DFT results

r2SCAN+rVV10 gives single Ag atom on freestanding monolayer 1H-MoS2 with a V_Mo defect (adsorption minimum, periodically repeated 80-atom sheet) an E_HOMO vs. vacuum level on the side with the atom of -5.63 eV and a LUMO energy referenced to vacuum at the atom-bearing face of -5.21 eV. HSE06+rVV10 on r2SCAN+rVV10 geometries gives Pd adatom on a free-standing 1H-MoSe2 monolayer containing a single top-layer Se vacancy (relaxed adsorption geometry, approach from above, periodic sheet of 80 atoms) an E_HOMO vs. vacuum level on the side with the atom of -5.72 eV and a LUMO energy referenced to vacuum at the atom-bearing face of -4.01 eV. HSE06+rVV10 on r2SCAN+rVV10 geometries predicts that isolated K atom on a suspended pristine GaS monolayer (adsorption minimum, periodically repeated 64-atom sheet) (remark: the spin state depends on the k-mesh) has an E_HOMO vs. vacuum level on the side with the atom of -2.56 eV and a LUMO energy referenced to vacuum at the atom-bearing face of -2.30 eV. r2SCAN+rVV10 predicts that one Ni atom on free-standing monolayer 1H-WSe2 with two neighbouring Se vacancies in the upper face (where it lands from above, in a periodic sheet of 79 atoms) has an E_HOMO vs. vacuum level on the side with the atom of -5.22 eV and a LUMO energy referenced to vacuum at the atom-bearing face of -4.11 eV. r2SCAN+rVV10 predicts that one aluminum atom on free-standing monolayer 1H-MoSe2 with oxygen in place of one selenium of the upper face (relaxed adsorption geometry, approach from above, periodic sheet of 81 atoms) has an E_HOMO vs. vacuum level on the side with the atom of -4.16 eV and a LUMO energy referenced to vacuum at the atom-bearing face of -4.04 eV. HSE06+rVV10 on r2SCAN+rVV10 geometries predicts that single Li atom on bicrystalline freestanding monolayer h-BN, 21.8° tilt boundary, 5-7 ring structure with N-N bonds (relaxed adsorption geometry, approach from above, periodic sheet of 96 atoms) (remark: the cell has a second, opposite boundary) has an E_HOMO vs. vacuum level on the side with the atom of -2.88 eV and a LUMO energy referenced to vacuum at the atom-bearing face of -2.16 eV. HSE06+rVV10 on r2SCAN+rVV10 geometries gives single Pt atom on suspended pristine single-layer 1H-MoS2, 2% biaxial tension applied (adsorption minimum, periodically repeated 81-atom sheet) an E_HOMO vs. vacuum level on the side with the atom of -6.07 eV and a LUMO energy referenced to vacuum at the atom-bearing face of -4.48 eV. r2SCAN+rVV10 predicts that one W atom on free-standing monolayer 1H-WS2 with one S vacancy in the upper face (where it lands from above, in a periodic sheet of 80 atoms) has an E_HOMO vs. vacuum level on the side with the atom of -4.95 eV and a LUMO energy referenced to vacuum at the atom-bearing face of -4.21 eV. r2SCAN+rVV10 predicts that Mn adatom on free-standing single-layer 1T-PtSe2 with a V_Pt monovacancy (relaxed adsorption geometry, approach from above, periodic sheet of 47 atoms) has an E_HOMO vs. vacuum level on the side with the atom of -5.84 eV and a LUMO energy referenced to vacuum at the atom-bearing face of -4.70 eV. r2SCAN+rVV10 gives one potassium atom on a free-standing, defect-free hexagonal BN monolayer (adsorption minimum, periodically repeated 72-atom sheet) an E_HOMO vs. vacuum level on the side with the atom of -2.57 eV and a LUMO energy referenced to vacuum at the atom-bearing face of -1.73 eV. HSE06+rVV10 on r2SCAN+rVV10 geometries predicts that Zn (single atom) / free-standing pristine 1L 1T-HfSe2 (adsorption minimum, periodically repeated 48-atom sheet) has an E_HOMO vs. vacuum level on the side with the atom of -5.87 eV and a LUMO energy referenced to vacuum at the atom-bearing face of -4.83 eV. r2SCAN+rVV10 predicts that one Au atom on a free-standing GaSe monolayer missing one Se atom from its upper face (relaxed adsorption geometry, approach from above, periodic sheet of 63 atoms) has an E_HOMO vs. vacuum level on the side with the atom of -4.43 eV and a LUMO energy referenced to vacuum at the atom-bearing face of -3.91 eV. r2SCAN+rVV10 predicts that free-standing pristine monolayer 1T-ZrS2 has an energy of the highest occupied state referenced to the vacuum level of -6.78 eV and an E_LUMO vs. vacuum of -5.27 eV. HSE06+rVV10 on r2SCAN+rVV10 geometries gives one Pd atom on free-standing monolayer 1H-MoS2 with three empty S columns about one ring (where it lands, in a periodic sheet of 75 atoms) an E_HOMO vs. vacuum level on the side with the atom of -6.04 eV and a LUMO energy referenced to vacuum at the atom-bearing face of -5.31 eV. HSE06+rVV10 on r2SCAN+rVV10 geometries gives single Sc adatom on a free-standing pristine 1H-WS2 monolayer (adsorption minimum, periodically repeated 81-atom sheet) an E_HOMO vs. vacuum level on the side with the atom of -3.82 eV and a LUMO energy referenced to vacuum at the atom-bearing face of -3.45 eV. r2SCAN+rVV10 gives W adatom on free-standing single-layer 1T-PtSe2 with a V_Pt monovacancy (relaxed adsorption geometry, approach from above, periodic sheet of 47 atoms) an E_HOMO vs. vacuum level on the side with the atom of -5.29 eV and a LUMO energy referenced to vacuum at the atom-bearing face of -4.53 eV. r2SCAN+rVV10 gives one Ti atom on free-standing monolayer 1H-MoS2 with two S vacancies, one in each face and as close as they can be (where it lands, in a periodic sheet of 79 atoms) an E_HOMO vs. vacuum level on the side with the atom of -5.63 eV and a LUMO energy referenced to vacuum at the atom-bearing face of -4.43 eV. r2SCAN+rVV10 predicts that one Sb atom on free-standing monolayer 1H-MoS2 with O in place of both S atoms of one column (where it lands, in a periodic sheet of 81 atoms) has an E_HOMO vs. vacuum level on the side with the atom of -5.41 eV and a LUMO energy referenced to vacuum at the atom-bearing face of -4.46 eV. HSE06+rVV10 on r2SCAN+rVV10 geometries predicts that one Co atom on free-standing monolayer 1H-MoSe2 with one Se vacancy in the upper face (where it lands from above, in a periodic sheet of 80 atoms) has an E_HOMO vs. vacuum level on the side with the atom of -5.64 eV and a LUMO energy referenced to vacuum at the atom-bearing face of -4.12 eV. r2SCAN+rVV10 gives single Mo atom on suspended pristine single-layer 1H-WSe2, 2% biaxial tension applied (adsorption minimum, periodically repeated 81-atom sheet) an E_HOMO vs. vacuum level on the side with the atom of -4.28 eV and a LUMO energy referenced to vacuum at the atom-bearing face of -4.02 eV. HSE06+rVV10 on r2SCAN+rVV10 geometries gives one Sn atom on free-standing monolayer 1H-WS2 with two neighbouring S vacancies in the upper face (where it lands from above, in a periodic sheet of 79 atoms) an E_HOMO vs. vacuum level on the side with the atom of -5.64 eV and a LUMO energy referenced to vacuum at the atom-bearing face of -4.75 eV. r2SCAN+rVV10 predicts that one Fe atom on a free-standing octahedral (1T) PtS2 monolayer missing one S atom from the upper face and a nearest S atom from the lower face (adsorption minimum, periodically repeated 46-atom sheet) has an E_HOMO vs. vacuum level on the side with the atom of -5.39 eV and a LUMO energy referenced to vacuum at the atom-bearing face of -4.87 eV. r2SCAN+rVV10 gives lone ruthenium adatom on suspended monolayer 1H-WSe2 with one W and three of its coordinating Se atoms missing, cut from the upper surface (relaxed adsorption geometry, approach from above, periodic sheet of 77 atoms) an E_HOMO vs. vacuum level on the side with the atom of -5.18 eV and a LUMO energy referenced to vacuum at the atom-bearing face of -4.72 eV. r2SCAN+rVV10 predicts that one Mn atom on free-standing monolayer 1H-WSe2 with two neighbouring Se vacancies in the upper face (where it lands from above, in a periodic sheet of 79 atoms) has an E_HOMO vs. vacuum level on the side with the atom of -5.13 eV and a LUMO energy referenced to vacuum at the atom-bearing face of -4.00 eV. r2SCAN+rVV10 gives single cesium adatom on a suspended hexagonal SiO2 bilayer without defects (adsorption minimum, periodically repeated 84-atom sheet) an E_HOMO vs. vacuum level on the side with the atom of -1.86 eV and a LUMO energy referenced to vacuum at the atom-bearing face of -1.72 eV. r2SCAN+rVV10 gives free-standing monolayer 1H-WS2 with two neighbouring S vacancies in the upper face (in a periodic sheet of 79 atoms) a highest filled level relative to the vacuum (upper face) of -5.89 eV and a lowest empty level relative to the vacuum (upper face) of -4.60 eV. r2SCAN+rVV10 predicts that one K atom on a free-standing InSe monolayer missing one Se atom from its upper face (relaxed adsorption geometry, approach from above, periodic sheet of 63 atoms) has an E_HOMO vs. vacuum level on the side with the atom of -4.06 eV and a LUMO energy referenced to vacuum at the atom-bearing face of -3.58 eV. HSE06+rVV10 on r2SCAN+rVV10 geometries predicts that one Ti atom on free-standing pristine monolayer GaSe (where it lands, in a periodic sheet of 64 atoms) has an E_HOMO vs. vacuum level on the side with the atom of -3.63 eV and a LUMO energy referenced to vacuum at the atom-bearing face of -3.13 eV. HSE06+rVV10 on r2SCAN+rVV10 geometries gives one Ag atom on free-standing pristine monolayer 1T-HfSe2 (where it lands, in a periodic sheet of 48 atoms) (remark: the spin state depends on the k-mesh) an E_HOMO vs. vacuum level on the side with the atom of -4.71 eV and a LUMO energy referenced to vacuum at the atom-bearing face of -4.46 eV. HSE06+rVV10 on r2SCAN+rVV10 geometries gives one antimony atom on a free-standing, defect-free hexagonal BN monolayer (adsorption minimum, periodically repeated 72-atom sheet) an E_HOMO vs. vacuum level on the side with the atom of -5.91 eV and a LUMO energy referenced to vacuum at the atom-bearing face of -3.01 eV. HSE06+rVV10 on r2SCAN+rVV10 geometries gives single Hf atom on suspended 1H-MoS2 monolayer with a 21.8° 5-7 tilt grain boundary having S-S bonds (adsorption minimum, periodically repeated 120-atom sheet) (remark: the cell has a second, opposite boundary) an E_HOMO vs. vacuum level on the side with the atom of -5.82 eV and a LUMO energy referenced to vacuum at the atom-bearing face of -5.42 eV. r2SCAN+rVV10 predicts that one Pd atom on free-standing monolayer h-BN with a single B vacancy, at 2% biaxial tension (where it lands, in a periodic sheet of 71 atoms) has an E_HOMO vs. vacuum level on the side with the atom of -4.66 eV and a LUMO energy referenced to vacuum at the atom-bearing face of -4.20 eV.